{"formula": "one Mg atom on a substrate-free InSe single layer with an isolated Se vacancy in the uppermost Se plane", "xc": "RPBE on r2SCAN+rVV10 geometries", "remark": "the same calculation in r2SCAN+rVV10 missed its lab check; a lower state that displaces an atom of the sheet isn't counted", "binding energy (at its deepest site, against the free atom, positive if bound) [eV]": 0.80, "energy relative to an adatom on the pristine sheet (at its deepest site) [eV]": -0.84}
{"formula": "Au (single atom) / free-standing pristine 1L 1H-MoTe2", "xc": "rev-vdW-DF2 on r2SCAN+rVV10 geometries", "remark": "the same calculation in r2SCAN+rVV10 missed its lab check", "binding energy (at its deepest site, against the free atom, positive if bound) [eV]": 1.26, "energy relative to the free atom (at the transition state for passing through) [eV]": 0.98}